DFT results

SiO₂ on 4H-SiC(0001) and (000-1) (model 3), C dangling bond (backed by three Si) (charge -1; 0.8 Å into the 4H-SiC from the interface at the C face (000-1) of 4H-SiC; nearest its centre are C at 0.0 Å, Si at 1.8 Å and Si at 1.8 Å) in a stack by PBEsol on HSE06 geometries (remark: atoms' shifts narrowly missed their lab check; one small model of the interface) => defect-induced initial-state C 1s core-level shift for one atom 0.0 Å from the defect center -1.84 eV, defect-induced initial-state Si 2p binding-energy shift averaged over 3 atoms 1.8 Å from the defect center -0.90 eV, defect-induced C 1s core-level binding energy shift (initial-state approximation, mean of 2 atoms at 3.0 Å from the defect centre, lower-valued of 2 groups there) -0.60 eV, defect-induced C 1s core-level binding energy shift (initial-state approximation, single atom at 3.0 Å from the defect centre, higher-valued of 2 groups there) -0.54 eV, defect-induced initial-state C 1s binding-energy shift averaged over 6 atoms 3.1 Å from the defect center -0.58 eV, initial-state ΔBE(O 1s) due to the defect (single atom, lower ΔBE of 2 site types 3.2 Å from defect center) -0.62 eV